formula & symmetry & system & method & H2O adsorption energy at a metal or metalloid cation site [eV] & NH3 adsorption energy at a metal or metalloid cation site [eV] & adsorption energy difference (H2O minus NH3) at a metal or metalloid cation site [eV] \\
\hline
PtHf7V8W4O48 & P1 & (010) surface & DFT (r2SCAN) & -1.23 & -1.59 & 0.36 \\